Computed values

With BEEF-vdW, we obtain for Au2In6Sn(10-10) surface (#164) (16.1 Å slab) a calculated VBM–CBM gap of 0.00 eV.
With TASK, we obtain for Sc2PAs (P63/mmc) a calculated VBM–CBM gap of 0.00 eV.
With PBEsol+SOC, we obtain for UAu2(10-10) surface (#191) (4.1 Å slab) (remark: not the ground state) a calculated VBM–CBM gap of 0.00 eV.
In experiments on AgAlS2 (chalcopyrite, I-42d), the band gap is 3.13 eV. Calculations on silver aluminium sulfide (#156) with r²SCAN yield a calculated VBM–CBM gap of 2.32 eV.
With HSE06, we obtain for TaNbMoP3(010) surface (#8) (4.9 Å slab) a calculated VBM–CBM gap of 0.00 eV.
With GW (G0W0 from r2SCAN), we obtain for MgMnTeSe (#25) a calculated VBM–CBM gap of 2.17 eV.
Calculations on La2HFCl4 (#12) with r2SCAN+D3(BJ) yield a calculated VBM–CBM gap of 4.48 eV.
Calculations on cadmium metatantalate (#12) with HSE06 yield a calculated VBM–CBM gap of 5.38 eV.
Calculations on a freestanding sheet of HgB2C8N8 (#164) (1L) with r2SCAN+D3(BJ) yield a calculated VBM–CBM gap of 5.26 eV.
Calculations on Ca10N4Se3S (P1) with r²SCAN yield a calculated VBM–CBM gap of 1.73 eV.
Calculations on PbCdSnTe3(100) surface (#44) (4.4 Å slab) with LDA yield a calculated VBM–CBM gap of 0.84 eV.
With HISS, we obtain for NbRuCo (#194) a calculated VBM–CBM gap of 0.00 eV.
When bulk ZnTe (F-43m) is measured, the band gap is 2.26 eV (298 K). Calculations on cubic zinc telluride(110) surface (4.3 Å slab) with LAK yield a calculated VBM–CBM gap of 2.72 eV.
Calculations on SrCuCo2F8 (Cmmm) with r²SCAN (remark: doubtful) yield a calculated VBM–CBM gap of 0.32 eV.
Calculations on a (100)-cut slab of SrPt2ZnGe (≈9-Å-thick layer, indices in the ordered crystal's lattice basis) with HSE12s yield a calculated VBM–CBM gap of 0.00 eV.
Calculations on Fe4Co4Ni5(100) surface (#87) (4.5 Å slab) with PBEsol yield a calculated VBM–CBM gap of 0.00 eV.
With r²SCAN, we obtain for Mg2Pd4Sn3 (#12) a calculated VBM–CBM gap of 0.00 eV.
Calculations on Ti2ZnO (Cmcm) with HSE06 yield a calculated VBM–CBM gap of 0.00 eV.
With PBEsol, we obtain for Zr4PtGa (P4/mcc) a calculated VBM–CBM gap of 0.00 eV.
With r²SCAN, we obtain for La4YSn3(101) surface (#140) (13.9 Å slab) a calculated VBM–CBM gap of 0.00 eV.
Calculations on UCu2P2 (P-3m1) with PBEsol+SOC (remark: doubtful) yield a calculated VBM–CBM gap of 0.00 eV.
Calculations on CaCrF5 (#15) with PBEsol yield a calculated VBM–CBM gap of 0.98 eV.
Calculations on the (110) surface of NbIrCuAl (F-43m) (8.7 Å film) with LAK yield a calculated VBM–CBM gap of 0.00 eV.
Calculations on V3W3Cr2(010) surface (#71) (6.4 Å slab) with HSE06 yield a calculated VBM–CBM gap of 0.00 eV.
Calculations on a (11-20)-cut slab of InGaTe (thickness t ≈ 8 Å) with HSE12 yield a calculated VBM–CBM gap of 0.00 eV.
Calculations on CaCu2As2(100) surface (#129) (6.2 Å slab) with HSE06 yield a calculated VBM–CBM gap of 0.00 eV.
With HSE06, we obtain for a (010)-cut slab of Y6C2NTe3 (t_film ≈ 11 Å, surface ∥ parent {11-20}_hex, Se replacing the outermost Te) a calculated VBM–CBM gap of 0.00 eV.
Calculations on rhombohedral praseodymium aluminate with PBEsol yield a calculated VBM–CBM gap of 0.00 eV.
Calculations on a (001)-cut slab of MoRu6 (approximately 12 Å thick, {210} in cubic notation) with r²SCAN yield a calculated VBM–CBM gap of 0.00 eV.
With HSE12, we obtain for KLi2SbSe4 (#121) a calculated VBM–CBM gap of 2.67 eV.
Calculations on VWCo2Ge2 (Pmn21) with SOGGA yield a calculated VBM–CBM gap of 0.00 eV.
With HSE06, we obtain for Au8Sn(100) surface (#139) (8.8 Å slab) a calculated VBM–CBM gap of 0.00 eV.